According to PET-OMat-S (machine-learned potential), Ag2Al2SeS3 in C2 has a Voigt–Reuss–Hill shear modulus of 19.15 GPa, a Hill Young's modulus EH of 51.94 GPa, a max. Γ phonon freq. (computed cell) of 416.3 cm-1, a mixing enthalpy with respect to I-42d AgAlS2 and I-42d AgAlSe2 of 3.501 meV/atom, an isotropic Poisson ratio (VRH) of 0.356 and a longitudinal sound speed in the polycrystalline material of 4.566 km s⁻¹.
According to PET-MAD-S 1.6+D3(BJ) (machine-learned potential), CuAlTeS in P-4 has a Voigt–Reuss–Hill shear modulus of 28.61 GPa, a Hill Young's modulus EH of 75.20 GPa, a C11 of 90.44 GPa, a C12 of 56.48 GPa, a C13 of 55.93 GPa and a C33 of 90.26 GPa.
At the PET-OMAD-S (machine-learned potential) level, ZrTiVN3 in P3m1 shows a Voigt–Reuss–Hill shear modulus of 130.1 GPa, a Hill Young's modulus EH of 334.9 GPa, a C11 of 415.7 GPa, a C12 of 149.3 GPa, a C13 of 215.5 GPa and a C33 of 373.2 GPa.
According to PET-MAD-S 1.6 (machine-learned potential), Al2MoO6 in P42/mnm has a Voigt–Reuss–Hill shear modulus of 139.0 GPa, a Hill Young's modulus EH of 346.1 GPa, a C11 of 320.4 GPa, a C12 of 180.7 GPa, a C13 of 140.4 GPa and a C33 of 487.0 GPa.